MACE-MPA-0 (machine-learned potential) gives Ga3PSb2 (Imm2) (-3.6% biaxial strain in the (010) plane) (remark: without LO-TO splitting) a highest-frequency Γ mode without LO–TO splitting of 353 cm⁻¹.
r²SCAN+D3(BJ) gives KLaHf₂O₆ (I4̄2m) (+3% axial strain in the [001] direction) (remark: without LO-TO splitting) a highest-frequency Γ mode without LO–TO splitting of 800 cm⁻¹.
PBEsol gives ThCN (C2/m) (under biaxial strain of +2% in the (100) plane, other dimensions fixed) (remark: without LO-TO splitting) a highest-frequency Γ mode without LO–TO splitting of 1827 cm⁻¹.
PBEsol gives Ta₂MoZn (Fm3̄m) (remark: without LO-TO splitting) a highest-frequency Γ mode without LO–TO splitting of 207 cm⁻¹.
MACE-MPA-0 (machine-learned potential) predicts that In₃N₂Sb (I4̄m2) (remark: without LO-TO splitting) has a highest-frequency Γ mode without LO–TO splitting of 418 cm⁻¹.
PET-OMat-S (machine-learned potential) gives ScTiN₂ (P4/mmm) (pressurized to 10 GPa) (remark: without LO-TO splitting) a highest-frequency Γ mode without LO–TO splitting of 624 cm⁻¹.
PET-OMat-S (machine-learned potential) predicts that ordered NbWAs₁.₅P₂.₅ (Cm) (remark: without LO-TO splitting) has a highest-frequency Γ mode without LO–TO splitting of 372 cm⁻¹.
SevenNet-0 (machine-learned potential) predicts that TaMoIrCo₅ (Amm2) (remark: without LO-TO splitting) has a highest-frequency Γ mode without LO–TO splitting of 241 cm⁻¹.
SevenNet-0 (machine-learned potential) gives ordered W₀.₇₅Mo₀.₂₅O₃ (P4) (remark: without LO-TO splitting) a highest-frequency Γ mode without LO–TO splitting of 1049 cm⁻¹.
PBEsol gives Sr₂ZnN₂ (I4/mmm) ((100) plane strained biaxially by -2%) (remark: without LO-TO splitting) a highest-frequency Γ mode without LO–TO splitting of 693 cm⁻¹.
SevenNet-0+D3(BJ) (machine-learned potential) predicts that BiVC2 (P63mc) (+1.2% biaxial strain in the (0001) plane) (remark: doubtful: it relaxed to a cell whose proportions differ from the given one's by over 8%; without LO-TO splitting) has a highest-frequency Γ mode without LO–TO splitting of 805 cm⁻¹.
PET-OMat-S (machine-learned potential) predicts that ordered GaP₀.₅As₀.₅ (R3m) (in the unit cell of In₂PAs) (remark: without LO-TO splitting) has a highest-frequency Γ mode without LO–TO splitting of 271 cm⁻¹.
rev-vdW-DF2 predicts that Bi₂NbTe₃ (P3̄m1) (remark: doubtful: it relaxed to a cell whose proportions differ from the given one's by over 8%; without LO-TO splitting) has a highest-frequency Γ mode without LO–TO splitting of 97 cm⁻¹.
LDA gives AlGa (P4/mmm) (remark: without LO-TO splitting) a highest-frequency Γ mode without LO–TO splitting of 235 cm⁻¹.
PET-OMat-S (machine-learned potential) predicts that CsRbCa2Cl6 (P4/mmm) (remark: without LO-TO splitting) has a highest-frequency Γ mode without LO–TO splitting of 250 cm⁻¹.
PET-OMat-S (machine-learned potential) predicts that NaCrP₂S₇ (C2) (remark: without LO-TO splitting) has a highest-frequency Γ mode without LO–TO splitting of 567 cm⁻¹.
PBEsol predicts that AgLiZnS₂ (I4̄m2) (remark: without LO-TO splitting) has a highest-frequency Γ mode without LO–TO splitting of 462 cm⁻¹.
GFN1-xTB (tight binding) predicts that ordered W₀.₅Mo₀.₅S₁.₇₅Te₀.₂₅ (P3m1) (remark: without LO-TO splitting) has a highest-frequency Γ mode without LO–TO splitting of 448 cm⁻¹.
Stillinger-Weber (force field) predicts that CdZnTe2 (R3m) (remark: without LO-TO splitting) has a highest-frequency Γ mode without LO–TO splitting of 265 cm⁻¹.
EAM (force field) gives hcp Ru (P63/mmc) (+3% biaxial strain in the (10-10) plane) (remark: without LO-TO splitting) a highest-frequency Γ mode without LO–TO splitting of 348 cm⁻¹.
MACE-MPA-0 (machine-learned potential) predicts that In5GaAs6 (P-4m2) (at 0.5 GPa) (remark: without LO-TO splitting) has a highest-frequency Γ mode without LO–TO splitting of 228 cm⁻¹.
PET-OMat-S (machine-learned potential) gives Pb3SSeTe (P3m1) (remark: without LO-TO splitting) a highest-frequency Γ mode without LO–TO splitting of 173 cm⁻¹.
LDA gives ZnSc2S2Se2 (Cmm2) (on the lattice of ZnAl2S2Se2) (remark: without LO-TO splitting) a highest-frequency Γ mode without LO–TO splitting of 392 cm⁻¹.
PBEsol predicts that B2 FeRh (Pm3̄m) (remark: without LO-TO splitting) has a highest-frequency Γ mode without LO–TO splitting of 198 cm⁻¹.